Simulation summary

GGA-PBE predicts that L12-ordered Fe₃Pt (under biaxial strain of +2.4% in the (001) plane) has a net moment of 2.10 μB per atom. Experimentally, unstrained Fe3Pt (Cu3Au (L1_2) type, ordered, Pm-3m) has a saturation moment per atom of 2.2 μB (extrapolated to 0 K, magnetization).
WC predicts that NiO [R3̄m] has a net moment of 0.00 μB per atom.
GGA-PBEsol predicts that BMn₃N₃ [P4/mmm] has a net moment of 1.17 μB per atom.
PBE+U gives Ca₃Fe₂O₆Sr [Cm] a net moment of 0.00 μB per atom.
PBE+U gives EuZnF4 [Cmcm] a net moment of 1.17 μB per atom.
optB88-vdW gives MoS₄V [P6̄m2] a net moment of 0.12 μB per atom.
GGA-PBE gives MnO₂Zn [P3m1] (collinear AFM, moments changing sign from one (101̄0) plane to the next) a net moment of 0.00 μB per atom.
GGA-PBE gives bcc Fe a net moment of 2.21 μB per atom. Experimentally, it has a saturation moment per atom of 2.2 μB (bcc, 0 K).